First-principles data

compound & symmetry & theory & V/N [Å³/atom] \\
\hline
Co$_{2}$Ir$_{2}$Sb$_{4}$TeSe$_{3}$ & P1, #1 & PET-OMat-S (machine-learned potential) & 20.0 \\
AlGa$_{2}$NAs$_{2}$ & Imm2, #44 & DFT-LDA & 17.7 \\